DFT results

hexagonal Hf3Zr3GeSi2 (P-62m) (+1% biaxial strain parallel to (11-20)) was studied in mBEEF, where its density of states within about 0.2 eV of the Fermi level equals 0.571 states/eV per atom.

trigonal Co3Pd2Pt3 (P3m1) was studied in AM05, where its density of states within about 0.2 eV of the Fermi level equals 1.063 states/eV per atom, its spin polarisation near the Fermi level equals -59.04 % and its largest spin moment on one atom equals 1.972 μB.

Within MVS, Heusler-type Mn3Si is found to have a density of states within about 0.2 eV of the Fermi level of 0.674 states/eV per atom, a mean Fermi velocity of 1.833 10⁵ m/s, a spin polarisation near the Fermi level of 53.74 % and a largest spin moment on one atom of 2.604 μB. In the lab, it shows an ordered moment of 0.19 μB (D0_3, for Mn, 4.2 K, B/D sites).

tetragonal AuCu2GaS4 (I-42m) (-1% biaxial strain parallel to (001)) was studied in AM05, where its density of states within about 0.2 eV of the Fermi level equals 0.640 states/eV per atom.